Computed values

Formula; Symmetry; System; experimental value; Functional; Remark; Result
Y2PtPdBi2; R3m, rhombohedral; (11-20) facet, 9.4 Å film; -; PBE; doubtful: it includes the strain energy of another functional's geometry; surface energy γ 1.05 J/m²
Ti3VC2N2; R3m, rhombohedral; S_{C} (next to 3 Ti and 3 V), 12.5% S; -; PBEsol; -; density of states within about 0.4 eV of the Fermi energy 0.362 states/eV per atom
Li3Al2; R-3m, rhombohedral; (10-11) facet, 11.1 Å film; -; r²SCAN+D3(BJ); doubtful: it includes the strain energy of another functional's geometry; surface energy γ 1.07 J/m²
zinc metastannate; C2/m, monoclinic; (0 0 1) facet, 15.1 Å film; -; PBEsol; -; ionization potential 7.74 eV
TiMoSi2; Pmn2_1, orthorhombic; (1 0 0) facet, 3.9 Å film; -; r2SCAN; -; "average nearest-neighbor distance ⟨dNN⟩ 2.495 Å; slab thickness between the outermost nuclei 2.282 Å; shortest interatomic distance 2.486 Å"
indium nitride; -; (110)-oriented slab, about 11 Å thick, with Al for the outermost In; -; LAK; -; E_vac − E_CBM 4.72 eV
Hf2ZrCN2; P-3m1, trigonal; -; -; PET-OMat-S (machine-learned potential); -; min. optical phonon freq. at Γ (imag. as negative) 109.9 cm-1
HfSeTe; -; 2D form; -; PBE; doubtful; electron work function 4.78 eV
1T-PtSSe; -; 2D form, 1 layer; -; LDA; -; energy of cleavage 0.40 J/m²
Hf5ZrN6; P-62m, hexagonal; (10-10) facet, 14.2 Å film; -; PET-MAD-S 1.6 (machine-learned potential); -; surface energy γ 2.80 J/m²
W3MoS8; Imm2; neutral S vacancy (site 3 of 4), 24-atom cell, from the pure elements; -; PBE+D3(BJ); -; formation energy 3.45 eV
ordered Sc0.5Al0.5N; Cm, monoclinic; Ti_{Sc} (site 3 of 3), 1 in 6; -; PBEsol; doubtful: it includes the strain energy of another functional's geometry; ΔE_sub 1.25 eV
bcc strontium; -; -; "Sr (Fm-3m): shear modulus 6.03 GPa; Sr (fcc, Fm-3m): Young's modulus 16 GPa"; PBE; -; "density of states within about 0.4 eV of the Fermi energy 1.352 states/eV per atom; modulus of rigidity (Hill average) 6.22 GPa; E_VRH 15.90 GPa; stiffness matrix element C11 13.98 GPa; stiffness matrix element C12 10.96 GPa; stiffness matrix element C44 14.29 GPa"
MgZn5Te6; P1, triclinic; Va_{Te}[0] (site 6 of 6), 24-atom cell; -; PBEsol; -; "average nearest-neighbor outward relaxation at the defect site -0.290 Å; largest displacement of a host atom 0.841 Å"
Zr5Al2C3; C2/m; N substituting for C (site 2 of 2), 1 in 9; -; PBEsol; -; ΔE_sub -2.14 eV
GeSn3Si2N8; C2; neutral Sn vacancy (site 2 of 2), 28-atom cell; -; PBEsol; -; "average nearest-neighbor outward relaxation at the defect site -0.004 Å; largest displacement of a host atom 0.289 Å"
Pb3ZrTi2O9; P4mm, tetragonal; N_{O} (site 6 of 6), 1 in 18; -; PBE; -; "a 3.894 Å; c 14.26 Å; ⟨dNN⟩ at the dopant site 1.846 Å; change in cell volume per atom -0.228 %"
copper metavanadate; P-1, triclinic; -; -; HSE06; doubtful; theoretical width of the largest electronic gap close to EF 3.305 eV
CaCu5; P6/mmm; neutral Ca vacancy, 36-atom cell, Ca-rich; -; PET-OMAD-S (machine-learned potential); -; formation energy 2.61 eV
Hf2Pd; I4/mmm, tetragonal; (1 1 0) facet, 4.6 Å film; -; PBEsol; doubtful; density of states within about 0.2 eV of the Fermi energy 1.247 states/eV per atom
AlInCO; P3m1, trigonal; (11-20) facet, 8.7 Å film; -; PBEsol; -; theoretical Eg^dir 0.321 eV
CsBSe3; P2_1/c, monoclinic; (0 0 1) facet, 6.1 Å film; -; PBE; -; surface energy γ 0.16 J/m²
YTeF; P4/nmm, tetragonal; (1 0 0) facet, 8.1 Å film; -; LDA; -; ionization potential 5.21 eV
B19 WIr; Pmma, orthorhombic; (0 0 1) facet, 9.7 Å film; -; optB86b-vdW; -; density of states within about 0.2 eV of the Fermi energy 0.854 states/eV per atom
Mg2Cd2SeTe3; Pmmm; neutral Se-on-Te antisite (next to 2 Cd and 4 Mg), 32-atom cell, from the pure elements; -; MACE-MPA-0 (machine-learned potential); -; formation energy -0.48 eV
CuAl5; -; (001) film, about 13 Å thick ({111} on the underlying cubic axes), with Ga for the outermost Al; -; LDA; doubtful; density of states within about 0.2 eV of the Fermi energy 0.343 states/eV per atom
In3GaSe2S2; P3m1; -; -; PET-OMat-S+D3(BJ) (machine-learned potential); -; E_form -0.54 eV per atom
B2AsSb; P-4m2, tetragonal; Va_{Sb}[0], 32-atom cell; -; r2SCAN; -; theoretical energy gap between occupied and unoccupied states 0.000 eV
Cu2Al3; R-3m, rhombohedral; (10-11) facet, 7.3 Å film; -; EAM (force field); -; surface energy γ 1.31 J/m²
CoPtNiAl3; Amm2, orthorhombic; (0 1 0) facet, 4.1 Å film; -; SevenNet-l3i5 (machine-learned potential); -; surface energy γ 1.32 J/m²
VW3Ge2Si6; C2/m; -; -; r2SCAN; -; E_form -0.21 eV per atom
CaGe; -; (001) film, about 8 Å thick, with Gd for the outermost Ca; -; PBE; -; magnetization M 1.82 Bohr magnetons per atom